First-principles data

| Compound | Symmetry | Theory | Remark | ω_max(Γ) [cm-1] |
|---|---|---|---|---|
| IrCo3Ni2 | P-3m1, trigonal | PET-OMat-S (machine-learned potential) | without LO-TO splitting | 262 |
| PdNiGeSi | Pmn21 | PBE | without LO-TO splitting | 329 |
| CoCuSi4 | R-3m | SevenNet-0 (machine-learned potential) | doubtful: it relaxed to a cell whose proportions differ from the given one's by over 8%; without LO-TO splitting | 358 |
| CeFeCoP2 | I-4m2 | PET-OMat-S (machine-learned potential) | without LO-TO splitting | 388 |